First-principles data

HSE06 gives Mg3ZnSeTe3 (R3m) a theoretical bandgap energy of 2.39 eV.
r2SCAN gives InGa$_{2}$N$_{3}$ (No. 156) ((0001) in-plane biaxial strain of +2.4%) a theoretical bandgap energy of 0.73 eV.